Simulation summary

## As2Te3 (space group P21/c)
r²SCAN+rVV10 results
density: 5.74 g/cm³
energy relative to the most stable decomposition products: 23 meV atom⁻¹
cohesive energy per atom: 2.71 eV/atom
expt.: density 6.1 g/cm³; As2Te3 (C2/m): cohesive energy 2.64 eV per atom (heats of formation)